rev-vdW-DF2 with spin-orbit coupling run on bilayer α-In₂Se₃ with AbBcA BaCcB stacking (tetrahedral sides facing away from each other), under a normal load of 2 GPa, stacking sequence read from the bottom, uppercase = anion (remark: not checked against measurements; a layer's own planes slip at some shifts, so it may keep its form only by symmetry) finished: valence-band maximum (VBM) energy referenced to the upper vacuum level, at a fraction 0.42 of the path from Γ to K = -5.029 eV, contribution of layer 1 from the bottom to the valence band maximum = 51 %, contribution of layer 2 from the bottom to the valence band maximum = 49 %, zone-center conduction-band minimum (CBM) measured from the upper-surface vacuum level = -4.735 eV, wavefunction weight on layer 1 from the bottom at the conduction band edge E_c = 48 %, wavefunction weight on layer 2 from the bottom at the conduction band edge E_c = 52 %
HSE06 on r²SCAN+rVV10 geometries run on monolayer WS2 on a polar monolayer of CuInP2S6, 2×2 on 1×1 cells, the polar layer strained to fit, the polar layer's dipole towards WS2, which lies on its side with the Cu (remark: not checked against measurements) finished: valence band maximum relative to the vacuum above (at K in the supercell's folded zone) = -6.127 eV, contribution of layer 1 from the bottom to the valence band maximum = 0.00 %, contribution of layer 2 from the bottom to the valence band maximum = 100 %, E_CBM − E_vac (top-side vacuum, Γ of the supercell BZ) = -4.268 eV, wavefunction weight on layer 1 from the bottom at the conduction band edge E_c = 97 %, wavefunction weight on layer 2 from the bottom at the conduction band edge E_c = 3 %
rev-vdW-DF2 with spin-orbit coupling run on anti-aligned HfSe₂ bilayer in the AbC AcB registry, +2% in-plane biaxial strain, sites labeled bottom to top, uppercase for anions and lowercase for cations (remark: not checked against measurements) finished: Γ-point valence band edge referenced to the upper vacuum level = -5.592 eV, contribution of layer 1 from the bottom to the valence band maximum = 75 %, contribution of layer 2 from the bottom to the valence band maximum = 25 %, E_C(M) − E_vac,top = -5.121 eV, wavefunction weight on layer 1 from the bottom at the conduction band edge E_c = 10 %, wavefunction weight on layer 2 from the bottom at the conduction band edge E_c = 90 %
DFT (LDA) run on anti-aligned SnS₂ bilayer in the AbC AcB registry, +4% in-plane biaxial strain, sites labeled bottom to top, uppercase for anions and lowercase for cations (remark: not checked against measurements) finished: VBM relative to the vacuum level above = -6.732 eV, E_CBM w.r.t. the vacuum above the top surface = -5.654 eV
DFT (LDA) run on 4-layer MoS₂ slab with the stacking sequence AbA BcB CbC BcB, stacking listed bottom to top, anions in uppercase (remark: not checked against measurements) finished: VBM relative to the vacuum level above = -5.472 eV, E_CBM w.r.t. the vacuum above the top surface = -4.613 eV
optB86b-vdW run on 4-layer stack of H-MoTe2 in AbA BcB CaC BcB stacking, stacking listed bottom to top, anions in uppercase (remark: not checked against measurements) finished: VBM relative to the vacuum level above = -4.939 eV, E_CBM w.r.t. the vacuum above the top surface = -4.084 eV
HSE06 on r²SCAN+rVV10 geometries run on monolayer of InSe atop a polar Ga₂Te₃ monolayer isostructural with α-In₂Se₃, 1×1 InSe on the tetrahedral side of a 1×1 polar layer strained to match, P toward InSe (remark: not checked against measurements) finished: valence band maximum at 0.26 of the way from Γ to M relative to the upper vacuum level = -4.434 eV, contribution of layer 1 from the bottom to the valence band maximum = 100 %, contribution of layer 2 from the bottom to the valence band maximum = 0.00 %, zone-center conduction-band minimum (CBM) measured from the upper-surface vacuum level = -4.058 eV, wavefunction weight on layer 1 from the bottom at the conduction band edge E_c = 12 %, wavefunction weight on layer 2 from the bottom at the conduction band edge E_c = 88 %
r²SCAN+rVV10 run on 4-layer stack of BN in Ab Ca Ac Ca stacking, stacking listed bottom to top, anions in uppercase (remark: not checked against measurements) finished: valence-band maximum (VBM) energy referenced to the upper vacuum level, at a fraction 0.93 of the path from Γ to K = -6.089 eV, contribution of layer 1 from the bottom to the valence band maximum = 2 %, contribution of layer 2 from the bottom to the valence band maximum = 22 %, contribution of layer 3 from the bottom to the valence band maximum = 44 %, contribution of layer 4 from the bottom to the valence band maximum = 33 %, E_C(M) − E_vac,top = -1.183 eV
r²SCAN+rVV10 run on anti-aligned SnSe₂ bilayer in the AbC AcB registry, -4% in-plane biaxial strain, sites labeled bottom to top, uppercase for anions and lowercase for cations (remark: not checked against measurements) finished: valence band maximum at 0.20 of the way from Γ to M relative to the upper vacuum level = -5.841 eV, contribution of layer 1 from the bottom to the valence band maximum = 57 %, contribution of layer 2 from the bottom to the valence band maximum = 43 %, E_C(M) − E_vac,top = -5.096 eV, wavefunction weight on layer 1 from the bottom at the conduction band edge E_c = 40 %, wavefunction weight on layer 2 from the bottom at the conduction band edge E_c = 60 %
rev-vdW-DF2 with spin-orbit coupling run on a stack of MoS2, WS2 and WS2 (bottom to top) in AbA BaB AbA stacking, sites lettered from the bottom, anions in capitals, strained to a common lattice (remark: not checked against measurements) finished: Γ-point valence band edge referenced to the upper vacuum level = -5.459 eV, contribution of layer 1 from the bottom to the valence band maximum = 15 %, contribution of layer 2 from the bottom to the valence band maximum = 60 %, contribution of layer 3 from the bottom to the valence band maximum = 25 %, CB edge position (K point) vs. top vacuum level = -4.402 eV, wavefunction weight on layer 1 from the bottom at the conduction band edge E_c = 100 %
rev-vdW-DF2 with spin-orbit coupling run on 4-layer stack of InSe in AbbA CaaC AccA CbbC stacking, stacking listed bottom to top, anions in uppercase (remark: not checked against measurements) finished: valence-band maximum (VBM) energy referenced to the upper vacuum level, at a fraction 0.12 of the path from Γ to K = -5.621 eV, contribution of layer 1 from the bottom to the valence band maximum = 18 %, contribution of layer 2 from the bottom to the valence band maximum = 32 %, contribution of layer 3 from the bottom to the valence band maximum = 32 %, contribution of layer 4 from the bottom to the valence band maximum = 18 %, zone-center conduction-band minimum (CBM) measured from the upper-surface vacuum level = -5.020 eV
DFT (r2SCAN) run on monolayer of NbOBr₂ isostructural with NbOI₂, at +4% strain along the halogen-bridged axis with the other axis held, relaxed from a polar start (remark: not checked against measurements) finished: VBM relative to the vacuum level above = -5.862 eV, E_CBM w.r.t. the vacuum above the top surface = -4.857 eV
HSE06 on r²SCAN+rVV10 geometries run on 3-layer stack of GaSe in AbbA BccB CbbC stacking, stacking listed bottom to top, anions in uppercase (remark: not checked against measurements) finished: valence band maximum at 0.12 of the way from Γ to M relative to the upper vacuum level = -5.822 eV, contribution of layer 1 from the bottom to the valence band maximum = 25 %, contribution of layer 2 from the bottom to the valence band maximum = 51 %, contribution of layer 3 from the bottom to the valence band maximum = 24 %, zone-center conduction-band minimum (CBM) measured from the upper-surface vacuum level = -3.576 eV, wavefunction weight on layer 1 from the bottom at the conduction band edge E_c = 31 %
optB86b-vdW run on rhombohedrally stacked bilayer WSi₂N₄ (AbBcBbA–BcCaCcB), stacking listed bottom to top, anions in uppercase (remark: not checked against measurements) finished: VBM relative to the vacuum level above = -5.166 eV, E_CBM w.r.t. the vacuum above the top surface = -3.232 eV
HSE06 on r²SCAN+rVV10 geometries run on monolayer PtS2 on a polar monolayer of α-In2Se3, 2×2 on √3×√3 cells, rotated by 30°, the polar layer strained to fit, the polar layer's dipole towards PtS2, which lies on its fourfold side (remark: not checked against measurements) finished: valence band maximum relative to the vacuum above (at 0.47 of the way from Γ to K in the supercell's folded zone) = -5.687 eV, contribution of layer 1 from the bottom to the valence band maximum = 100 %, contribution of layer 2 from the bottom to the valence band maximum = 0.00 %, conduction band minimum relative to the vacuum above (at 0.92 of the way from Γ to M in the supercell's folded zone) = -4.368 eV, wavefunction weight on layer 1 from the bottom at the conduction band edge E_c = 2 %, wavefunction weight on layer 2 from the bottom at the conduction band edge E_c = 98 %
DFT (LDA) run on antiparallel bilayer of CdI2-type ZnCl2 on H-MoTe2 in AbA CbA stacking, stacking listed bottom to top, anions in uppercase, layers strained to a common in-plane lattice constant (remark: not checked against measurements) finished: VBM relative to the vacuum level above = -4.990 eV, E_CBM w.r.t. the vacuum above the top surface = -3.744 eV
DFT (LDA) run on 5-layer stack of WS2 in AbA CaC AbA BaB AcA stacking, stacking listed bottom to top, anions in uppercase (remark: not checked against measurements) finished: VBM relative to the vacuum level above = -5.373 eV, E_CBM w.r.t. the vacuum above the top surface = -4.425 eV
r²SCAN+rVV10 run on antiparallel SnSe₂/GaSe heterobilayer with AbbA CbA stacking (SnSe₂ on top), stacking listed bottom to top, anions in uppercase, layers strained to a common in-plane lattice constant (remark: not checked against measurements) finished: valence-band maximum (VBM) energy referenced to the upper vacuum level, at a fraction 0.21 of the path from Γ to K = -5.940 eV, contribution of layer 1 from the bottom to the valence band maximum = 86 %, contribution of layer 2 from the bottom to the valence band maximum = 14 %, E_C(M) − E_vac,top = -5.181 eV, wavefunction weight on layer 1 from the bottom at the conduction band edge E_c = 3 %, wavefunction weight on layer 2 from the bottom at the conduction band edge E_c = 97 %
r²SCAN+rVV10 run on parallel two-layer stack with HfS₂ (AbC) below and PtSe₂ (AbC) above, stacking listed bottom to top, anions in uppercase, layers strained to a common in-plane lattice constant (remark: not checked against measurements) finished: valence band maximum at 0.16 of the way from Γ to M relative to the upper vacuum level = -5.897 eV, contribution of layer 1 from the bottom to the valence band maximum = 0.00 %, contribution of layer 2 from the bottom to the valence band maximum = 100 %, E_C(M) − E_vac,top = -5.128 eV, wavefunction weight on layer 1 from the bottom at the conduction band edge E_c = 99 %, wavefunction weight on layer 2 from the bottom at the conduction band edge E_c = 1 %
DFT (LDA) run on bilayer van der Waals heterostructure of HfS₂ on GaS with parallel AbbA CaB stacking, stacking listed bottom to top, anions in uppercase, layers strained to a common in-plane lattice constant (remark: not checked against measurements) finished: VBM relative to the vacuum level above = -6.216 eV, E_CBM w.r.t. the vacuum above the top surface = -5.479 eV
DFT (LDA) run on stack of α-In2Se3-type In2S3 (fourfold side up), α-In2Se3-type In2S3 (fourfold side down) and α-In2Se3-type In2S3 (fourfold side down) (bottom to top) in AcBbA BcCaB CaAbC stacking, stacking listed bottom to top, anions in uppercase (remark: not checked against measurements; rough, as the gap is nearly or fully closed) finished: VBM relative to the vacuum level above = -7.171 eV, E_CBM w.r.t. the vacuum above the top surface = -7.211 eV
rev-vdW-DF2 with spin-orbit coupling run on monolayer PtS2 on a polar monolayer of CuInP2S6, √3×√3 on 1×1 cells, rotated by 30°, the polar layer strained to fit, the polar layer's dipole towards PtS2, which lies on its side with the Cu (remark: not checked against measurements) finished: valence band maximum relative to the vacuum above (at 0.67 of the way from Γ to M in the supercell's folded zone) = -6.008 eV, contribution of layer 1 from the bottom to the valence band maximum = 54 %, contribution of layer 2 from the bottom to the valence band maximum = 46 %, conduction band minimum relative to the vacuum above (at 0.67 of the way from Γ to K in the supercell's folded zone) = -4.786 eV, wavefunction weight on layer 1 from the bottom at the conduction band edge E_c = 8 %, wavefunction weight on layer 2 from the bottom at the conduction band edge E_c = 92 %
rev-vdW-DF2 run on ZrS₂ (top)/GaSe (bottom) bilayer with antiparallel orientation and AbbA BaC stacking, stacking listed bottom to top, anions in uppercase, layers strained to a common in-plane lattice constant (remark: not checked against measurements) finished: VBM relative to the vacuum level above = -6.050 eV, E_CBM w.r.t. the vacuum above the top surface = -5.419 eV
rev-vdW-DF2 with spin-orbit coupling run on 1L-MoS₂ on polar 1L-CuInP₂S₆, 1×1 polar layer strained to the 2×2 MoS₂ lattice, with its polarization and copper side toward the overlayer (remark: not checked against measurements) finished: valence band maximum relative to the vacuum above (at K in the supercell's folded zone) = -6.095 eV, contribution of layer 1 from the bottom to the valence band maximum = 0.00 %, contribution of layer 2 from the bottom to the valence band maximum = 100 %, E_CBM − E_vac (top-side vacuum, Γ of the supercell BZ) = -4.858 eV, wavefunction weight on layer 1 from the bottom at the conduction band edge E_c = 94 %, wavefunction weight on layer 2 from the bottom at the conduction band edge E_c = 6 %
optB86b-vdW run on monolayer PtSe2 on a polar monolayer of α-In2Se3-type Ga2Se3, 1×1 on 1×1 cells, the polar layer strained to fit, the polar layer's dipole away from PtSe2, which lies on its sixfold side (remark: not checked against measurements) finished: VBM relative to the vacuum level above = -5.680 eV, E_CBM w.r.t. the vacuum above the top surface = -5.063 eV
r²SCAN+rVV10 run on monolayer MoSe2 on a polar monolayer of CuBiP2Se6, 2×2 on 1×1 cells, the polar layer strained to fit, the polar layer's dipole away from MoSe2, which lies on its side without the Cu (remark: not checked against measurements) finished: valence band maximum relative to the vacuum above (at K in the supercell's folded zone) = -5.579 eV, contribution of layer 1 from the bottom to the valence band maximum = 0.00 %, contribution of layer 2 from the bottom to the valence band maximum = 100 %, E_CBM − E_vac (top-side vacuum, Γ of the supercell BZ) = -4.383 eV, wavefunction weight on layer 1 from the bottom at the conduction band edge E_c = 98 %, wavefunction weight on layer 2 from the bottom at the conduction band edge E_c = 2 %
HSE06 on r²SCAN+rVV10 geometries run on 4-layer-thick WSe₂ nanosheet with AbA-CaC-BcB-CbC stacking order, stacking listed bottom to top, anions in uppercase (remark: not checked against measurements) finished: Γ-point valence band edge referenced to the upper vacuum level = -5.227 eV, contribution of layer 1 from the bottom to the valence band maximum = 17 %, contribution of layer 2 from the bottom to the valence band maximum = 47 %, contribution of layer 3 from the bottom to the valence band maximum = 30 %, contribution of layer 4 from the bottom to the valence band maximum = 6 %, CBM energy at 0.53 of the distance from Γ to K, referenced to the top-surface vacuum level = -3.565 eV
optB86b-vdW run on antiparallel bilayer of boron phosphide on WS2 in AbA Ba stacking, stacking listed bottom to top, anions in uppercase, layers strained to a common in-plane lattice constant (remark: not checked against measurements) finished: VBM relative to the vacuum level above = -5.275 eV, E_CBM w.r.t. the vacuum above the top surface = -4.329 eV
DFT (PBEsol) run on an SnS-type monolayer of SnS, at -2% strain along the armchair axis with the other axis held, relaxed from a polar start (remark: not checked against measurements; it has no polar well) finished: VBM relative to the vacuum level above = -4.386 eV, E_CBM w.r.t. the vacuum above the top surface = -3.179 eV
rev-vdW-DF2 with spin-orbit coupling run on 4-layer MoSe₂ with AbA CaC AcA CbC stacking, stacking listed bottom to top, anions in uppercase (remark: not checked against measurements) finished: Γ-point valence band edge referenced to the upper vacuum level = -5.270 eV, contribution of layer 1 from the bottom to the valence band maximum = 12 %, contribution of layer 2 from the bottom to the valence band maximum = 38 %, contribution of layer 3 from the bottom to the valence band maximum = 38 %, contribution of layer 4 from the bottom to the valence band maximum = 12 %, CBM energy at 0.56 of the distance from Γ to K, referenced to the top-surface vacuum level = -4.343 eV
HSE06 on r²SCAN+rVV10 geometries run on parallel bilayer of H-WTe2 on H-MoTe2 in AbA CaC stacking, stacking listed bottom to top, anions in uppercase, layers strained to a common in-plane lattice constant (remark: not checked against measurements) finished: K-point valence band edge referenced to the upper vacuum level = -5.002 eV, contribution of layer 1 from the bottom to the valence band maximum = 0.00 %, contribution of layer 2 from the bottom to the valence band maximum = 100 %, CB edge position (K point) vs. top vacuum level = -3.627 eV, wavefunction weight on layer 1 from the bottom at the conduction band edge E_c = 100 %, wavefunction weight on layer 2 from the bottom at the conduction band edge E_c = 0.00 %
DFT (LDA) run on bilayer of WSSe (Se-W-S from the bottom) on MoSSe (S-Mo-Se from the bottom) in AbA CaC stacking, stacking listed bottom to top, anions in uppercase, layers strained to a common in-plane lattice constant (remark: not checked against measurements) finished: VBM relative to the vacuum level above = -5.918 eV, E_CBM w.r.t. the vacuum above the top surface = -4.574 eV